Computed values

formula, symmetry, theory, remark, computed band gap [eV]
V₃Nb, P4/mmm, PBEsol+DMFT, -, 0.0
Ca₃NbO₄, P2/c, HISS, "doubtful: a missing or small moment may come from starting with too little spin, or none", 0.0
CsCuC₂, P4₂/mmc, RS-DDH, -, 3.9
BaTa₂P₂, I4/mmm, r2SCAN+SOC, -, 0.0